trigonal Sn4Sb in P-3m1, #164
functional: G0W0 from r2SCAN
G0W0 electron inelastic mean free path at 5 eV: 2.2 nm

monoclinic NbO2 in P21/c, #14, start: r²SCAN
functional: G0W0 from r2SCAN
G0W0 electron inelastic mean free path at 5 eV: 0.3 nm